Calculated properties

amorphous InGaZnO4, Zn atom (bonded to 4 O at 1.93 to 2.03 Å) (the lower in coupling of 2 such), pristine, quenched model 8 by HSE06 on r2SCAN geometries (remark: such values missed their lab check; a learned potential made the glass) => quadrupole coupling C_Q of ⁶⁷Zn -14.7 MHz